According to DFT (PBE), Pt3Cd3Sn2 in Pmm2 has a density of electronic states g(E) within roughly 0.2 eV on either side of the Fermi level of 0.405 states/eV per atom. According to rev-vdW-DF2, LiIr in P-6m2 has a density of electronic states g(E) within roughly 0.2 eV on either side of the Fermi level of 0.651 states/eV per atom. At the DFT (PBEsol) level, BaIrAgIn2 in I4mm (-1% axial strain in the [110] direction) shows a density of electronic states g(E) within roughly 0.2 eV on either side of the Fermi level of 0.574 states/eV per atom, a strain energy of 0.370 meV atom⁻¹ and a uniaxial stress σ (positive in tension) of -0.405 GPa. According to DFT-LDA, CdSn3S4 in P4mm (at 6 GPa) has a density of electronic states g(E) within roughly 0.2 eV on either side of the Fermi level of 0.262 states/eV per atom. According to DFT (PBEsol), HfWO4 in Cmmm (-3% axial strain in the [001] direction) has a density of electronic states g(E) within roughly 0.2 eV on either side of the Fermi level of 0.651 states/eV per atom. According to DFT (PBE), Cr3MnGaAl in P4mm has a density of electronic states g(E) within roughly 0.2 eV on either side of the Fermi level of 0.722 states/eV per atom. According to DFT (PBE), Heusler Ni2MgIn in Fm-3m has a density of electronic states g(E) within roughly 0.2 eV on either side of the Fermi level of 0.585 states/eV per atom, a Fermi-surface average of v_F of 5.844 10⁵ m/s, a Voigt–Reuss–Hill shear modulus of 36.58 GPa, an E_Hill of 98.31 GPa, a single-crystal elastic constant C11 of 120.2 GPa and a single-crystal elastic constant C12 of 97.33 GPa. According to DFT (PBE), MnPC in Pmm2 (using the RePC cell parameters) has a density of electronic states g(E) within roughly 0.2 eV on either side of the Fermi level of 0.393 states/eV per atom, a spin polarization near E_F of -43.48 % and a maximum local spin moment of 3.173 μB. At the r²SCAN+D3(BJ) level, TiSnSe4 in P2/m shows a density of electronic states g(E) within roughly 0.2 eV on either side of the Fermi level of 0.228 states/eV per atom. At the revTPSS level, PdPtSbSn in P3m1 shows a density of electronic states g(E) within roughly 0.2 eV on either side of the Fermi level of 0.439 states/eV per atom and a Fermi-surface average of v_F of 7.198 10⁵ m/s. At the DFT-LDA level, TaW2N3 in R32 (+1% biaxial strain parallel to (0001)) shows a density of electronic states g(E) within roughly 0.2 eV on either side of the Fermi level of 0.470 states/eV per atom. According to r2SCAN meta-GGA, YAl2 in Fd-3m (-1% biaxial strain parallel to (001)) has a density of electronic states g(E) within roughly 0.2 eV on either side of the Fermi level of 0.528 states/eV per atom. At the DFT (PBEsol) level, CoPtB2 in Amm2 shows a density of electronic states g(E) within roughly 0.2 eV on either side of the Fermi level of 0.430 states/eV per atom and a Fermi-surface average of v_F of 3.932 10⁵ m/s. According to DFT (PBEsol), SrFeNO2 in P4/mmm has a density of electronic states g(E) within roughly 0.2 eV on either side of the Fermi level of 0.452 states/eV per atom, a spin polarization near E_F of -6.16 % and a maximum local spin moment of 2.085 μB. According to revTPSS, CrWN2 in P-3m1 (+1% axial strain in the [0001] direction) (remark: doubtful) has a density of electronic states g(E) within roughly 0.2 eV on either side of the Fermi level of 0.645 states/eV per atom and a Fermi-surface average of v_F of 4.600 10⁵ m/s. At the DFT (PBEsol) level, Pb3SiGe4 in P3m1 (using the Sn3SiGe4 cell parameters) shows a density of electronic states g(E) within roughly 0.2 eV on either side of the Fermi level of 0.137 states/eV per atom. At the DFT-LDA level, CoN2 in P-3m1 shows a density of electronic states g(E) within roughly 0.2 eV on either side of the Fermi level of 0.857 states/eV per atom and a Fermi-surface average of v_F of 3.161 10⁵ m/s. At the DFT (PBE) level, BaTaO3 in Pm-3m shows a density of electronic states g(E) within roughly 0.2 eV on either side of the Fermi level of 0.246 states/eV per atom, a Voigt–Reuss–Hill shear modulus of 93.17 GPa, an E_Hill of 238.0 GPa, a single-crystal elastic constant C11 of 341.4 GPa, a single-crystal elastic constant C12 of 96.50 GPa and a single-crystal elastic constant C44 of 77.52 GPa. According to r2SCAN meta-GGA, LiCaIn2 in F-43m has a density of electronic states g(E) within roughly 0.2 eV on either side of the Fermi level of 0.507 states/eV per atom and a Fermi-surface average of v_F of 6.225 10⁵ m/s. At the optB88-vdW level, HfTe2 in P-3m1 shows a density of electronic states g(E) within roughly 0.2 eV on either side of the Fermi level of 0.184 states/eV per atom and a Fermi-surface average of v_F of 3.733 10⁵ m/s. At the r2SCAN meta-GGA level, TiWO5 in Amm2 (-2.4% biaxial strain in the (001) plane) (remark: doubtful) shows a density of electronic states g(E) within roughly 0.2 eV on either side of the Fermi level of 0.058 states/eV per atom. According to DFT (PBEsol), Mn5NiSnGe in Amm2 (-1.5% axial strain in the [001] direction) has a density of electronic states g(E) within roughly 0.2 eV on either side of the Fermi level of 0.850 states/eV per atom, a spin polarization near E_F of 10.86 % and a maximum local spin moment of 1.930 μB. According to DFT (PBEsol), CdCu5 in P6/mmm has a density of electronic states g(E) within roughly 0.2 eV on either side of the Fermi level of 0.340 states/eV per atom, a Voigt–Reuss–Hill shear modulus of 47.09 GPa, an E_Hill of 125.7 GPa, a single-crystal elastic constant C11 of 185.6 GPa, a single-crystal elastic constant C12 of 101.3 GPa and a single-crystal elastic constant C13 of 85.46 GPa. At the DFT (PBE) level, CuPd2AuSn2 in P-3m1 (under 10 GPa) shows a density of electronic states g(E) within roughly 0.2 eV on either side of the Fermi level of 0.255 states/eV per atom.